First-principles data

calcium ruthenium oxide (CaRuO₅) (No. 2) by r2SCAN meta-GGA -> formation energy -1.54 eV per atom
chalcopyrite ZnGeSb₂, (110) surface plane by r²SCAN+rVV10 -> ionization potential 4.75 eV
LiZn2ScS4 (P-3m1) by r²SCAN+rVV10 -> formation energy -1.46 eV per atom
manganese chromium nitride (MnCr₅N₃) (No. 8), double counting: following, bands: pbesol, kelvin: 600 by PBEsol+DMFT at 600 K -> magnetic ions' share of the states at the poorer edge of the gap by DMFT, taken as 0 if there is no gap or a wide band sets it 0.00 %